{"formula": "KAuPSe3", "sg": "C2/m, no. 12", "case": "ε = +2.4% along [100], all other strain components zero", "xc": "r²SCAN", "total energy per atom referenced to zero strain [meV atom⁻¹]": 1.120, "uniaxial stress (tension positive) [GPa]": 0.575}
{"formula": "AgSbGa2S5", "case": "2D sheet, in-plane strain: -1%, biaxial", "xc": "PBEsol+D3(BJ)", "total energy per atom referenced to zero strain [meV atom⁻¹]": 1.402, "average in-plane stress σ2D (+ tensile, − compressive) [N/m]": -1.587}
{"formula": "InAlO3", "sg": "R3c, no. 161", "case": "ε_biax = -2% in the (10-10) plane", "xc": "MACE-MPA-0+D3(BJ) (machine-learned potential)", "total energy per atom referenced to zero strain [meV atom⁻¹]": 7.822, "mean in-plane stress (negative in compression) [GPa]": -6.175}
{"formula": "Mn2CoGe", "sg": "P4/mmm, no. 123", "case": "ε_biax = -3% in the (001) plane", "xc": "MACE-MPA-0 (machine-learned potential)", "total energy per atom referenced to zero strain [meV atom⁻¹]": 9.832, "mean in-plane stress (negative in compression) [GPa]": -4.198}
{"formula": "Sc6RuTe2", "sg": "P-62m, no. 189", "case": "-0.75% [1-100] uniaxial strain", "xc": "r²SCAN", "total energy per atom referenced to zero strain [meV atom⁻¹]": -1.735, "uniaxial stress (tension positive) [GPa]": 0.486}
{"formula": "C2H4S2", "sg": "Pna21", "case": "+0.75% shear strain between [010] and [100]", "xc": "r²SCAN+D4", "remark": "doubtful: the cell may not be fully relaxed", "total energy per atom referenced to zero strain [meV atom⁻¹]": 0.068}
{"formula": "InAl5P6", "sg": "C222", "case": "-2.25% biaxial strain in the (001) plane, other dimensions held", "xc": "GFN1-xTB (tight binding)", "total energy per atom referenced to zero strain [meV atom⁻¹]": 11.50, "mean in-plane stress (negative in compression) [GPa]": -3.859}
{"formula": "FeCoPd4Ni10", "sg": "C2/m, no. 12", "case": "-0.5% [010] uniaxial strain", "xc": "PET-OMat-S (machine-learned potential)", "total energy per atom referenced to zero strain [meV atom⁻¹]": 0.177, "uniaxial stress (tension positive) [GPa]": -0.923}
{"formula": "Nb8Au", "sg": "I4/mmm", "case": "+2% biaxial strain in the (001) plane, other dimensions held", "xc": "PET-OMAD-S (machine-learned potential)", "total energy per atom referenced to zero strain [meV atom⁻¹]": 14.23, "mean in-plane stress (negative in compression) [GPa]": 6.256}
{"formula": "Ru", "sg": "Fm-3m", "case": "+0.5% biaxial strain in the (111) plane", "xc": "MACE-MPA-0 (machine-learned potential)", "total energy per atom referenced to zero strain [meV atom⁻¹]": 1.658, "mean in-plane stress (negative in compression) [GPa]": 3.730}
{"formula": "luzonite Cu3AsS4", "case": "ε_biax = +2.4% in the (100) plane", "xc": "PET-OMAD-S (machine-learned potential)", "total energy per atom referenced to zero strain [meV atom⁻¹]": 4.935, "mean in-plane stress (negative in compression) [GPa]": 1.835}
{"formula": "Mg5NiIn", "sg": "P4/mmm, no. 123", "case": "ε_biax = +0.75% in the (001) plane", "xc": "GGA-PBEsol", "remark": "doubtful", "total energy per atom referenced to zero strain [meV atom⁻¹]": 0.223}
{"formula": "zinc blende magnesium telluride", "case": "ε_biax = -0.5% in the (110) plane", "xc": "BLYP", "total energy per atom referenced to zero strain [meV atom⁻¹]": 0.364, "mean in-plane stress (negative in compression) [GPa]": -0.324}
{"formula": "SrPbMo2O8", "sg": "I-4, no. 82", "case": "ε = +1.6% along [001], all other strain components zero", "xc": "r²SCAN", "total energy per atom referenced to zero strain [meV atom⁻¹]": 0.913, "uniaxial stress (tension positive) [GPa]": 1.593}
{"formula": "W3Si2", "sg": "P4/mbm, no. 127", "case": "ε_biax = -1% in the (001) plane", "xc": "r²SCAN+SOC", "total energy per atom referenced to zero strain [meV atom⁻¹]": 3.183, "mean in-plane stress (negative in compression) [GPa]": -3.613}
{"formula": "RhSn2", "sg": "Cmce, no. 64", "case": "+1% [100] uniaxial strain", "xc": "r²SCAN", "total energy per atom referenced to zero strain [meV atom⁻¹]": 0.866, "uniaxial stress (tension positive) [GPa]": 1.437}
{"formula": "Ba3SrTaNbO9", "sg": "P3m1", "case": "+3% biaxial strain in the (0001) plane", "xc": "r²SCAN", "remark": "doubtful: two programs disagree under PBEsol", "total energy per atom referenced to zero strain [meV atom⁻¹]": 15.64}
{"formula": "chalcopyrite cadmium tin phosphide", "sg": "I-42d, no. 122", "case": "+3% equibiaxial strain in (001), other strain components zero", "xc": "SevenNet-l3i5 (machine-learned potential)", "total energy per atom referenced to zero strain [meV atom⁻¹]": 16.64, "mean in-plane stress (negative in compression) [GPa]": 3.150}
{"formula": "Ba2ZrS2Te2", "sg": "I4/mmm, no. 139", "case": "+3% [001] uniaxial strain", "xc": "SevenNet-0 (machine-learned potential)", "total energy per atom referenced to zero strain [meV atom⁻¹]": 3.227, "uniaxial stress (tension positive) [GPa]": 0.990}
{"formula": "FeNi2Au", "sg": "R-3m, no. 166", "case": "+1.5% equibiaxial strain in (0001), other strain components zero", "xc": "CHGNet 0.3.0 (machine-learned potential)", "total energy per atom referenced to zero strain [meV atom⁻¹]": 6.947, "mean in-plane stress (negative in compression) [GPa]": 5.223}
{"formula": "TaNbPd6", "sg": "P-6m2", "case": "+2% biaxial strain in the (11-20) plane", "xc": "PET-MAD-S 1.6 (machine-learned potential)", "total energy per atom referenced to zero strain [meV atom⁻¹]": 12.02, "mean in-plane stress (negative in compression) [GPa]": 6.165}
{"formula": "YPd5Se", "sg": "P4/mmm, no. 123", "case": "+3% [001] uniaxial strain", "xc": "r²SCAN", "total energy per atom referenced to zero strain [meV atom⁻¹]": 3.790, "uniaxial stress (tension positive) [GPa]": 2.495}
{"formula": "Cr2FeGaN", "sg": "P4/mmm", "case": "-1.2% biaxial strain in the (001) plane", "xc": "GGA-PBEsol", "total energy per atom referenced to zero strain [meV atom⁻¹]": 5.515, "mean in-plane stress (negative in compression) [GPa]": -7.077}
{"formula": "SrCuInS3", "sg": "Cmcm, no. 63", "case": "-1% [001] uniaxial strain", "xc": "r²SCAN", "total energy per atom referenced to zero strain [meV atom⁻¹]": 0.524, "uniaxial stress (tension positive) [GPa]": -0.739}
{"formula": "Ti2Co5NiAl4", "sg": "I4/mmm", "case": "+1.5% uniaxial strain along [001], other dimensions held", "xc": "SevenNet-0 (machine-learned potential)", "total energy per atom referenced to zero strain [meV atom⁻¹]": 1.826, "uniaxial stress (tension positive) [GPa]": 3.084}
{"formula": "ScAuAl", "sg": "P-62c", "case": "+1.6% biaxial strain in the (10-10) plane, other dimensions held", "xc": "GGA-PBEsol", "remark": "doubtful: the k-mesh, or the interpolation on it, may be too coarse", "total energy per atom referenced to zero strain [meV atom⁻¹]": 7.094}
{"formula": "C7H6ClN3O4S2", "sg": "P1, no. 1", "case": "+1.5% equibiaxial strain in (001), other strain components zero", "xc": "r²SCAN+D3(BJ)-ATM", "total energy per atom referenced to zero strain [meV atom⁻¹]": 0.517, "mean in-plane stress (negative in compression) [GPa]": 0.466}
{"formula": "Ta2Co", "sg": "I4/mcm, no. 140", "case": "+1.6% [001] uniaxial strain", "xc": "PET-OMAD-S (machine-learned potential)", "total energy per atom referenced to zero strain [meV atom⁻¹]": 2.517, "uniaxial stress (tension positive) [GPa]": 3.322}
{"formula": "CdZnGe2As4", "sg": "I-4, no. 82", "case": "ε = +1.6% along [001], all other strain components zero", "xc": "r²SCAN", "total energy per atom referenced to zero strain [meV atom⁻¹]": 1.713, "uniaxial stress (tension positive) [GPa]": 1.489}
{"formula": "β-cristobalite silica", "sg": "I-42d, no. 122", "case": "shear strain of +4.5% between the [100] and [001] directions", "xc": "Vashishta (force field)", "total energy per atom referenced to zero strain [meV atom⁻¹]": 1.786, "σ_shear [GPa]": 0.886}
{"formula": "Pb2MgCdSn2Se6", "sg": "C2, no. 5", "case": "ε_biax = -1% in the (010) plane", "xc": "GGA-PBEsol", "total energy per atom referenced to zero strain [meV atom⁻¹]": 1.821, "mean in-plane stress (negative in compression) [GPa]": -1.062}
{"formula": "Sr2UCu2S5", "sg": "C2/m, no. 12", "case": "ε = +3% along [001], all other strain components zero", "xc": "MACE-MPA-0 (machine-learned potential)", "total energy per atom referenced to zero strain [meV atom⁻¹]": 4.650, "uniaxial stress (tension positive) [GPa]": 2.174}